DFT results

We ran DFT (PBE) on a freestanding sheet of Hf4 S1 Se3 Te4 (remark: doubtful: the cell and its end members may not have kept one structure) and found that its energy of mixing from HfSeTe and HfSTe as such sheets is -1.133 meV/atom.
We ran rSCAN on a freestanding sheet of Hf4 S3 Se1 Te4 (remark: doubtful: it includes the strain energy of another functional's geometry) and found that its energy of mixing from HfSeTe and HfSTe as such sheets is -1.264 meV/atom.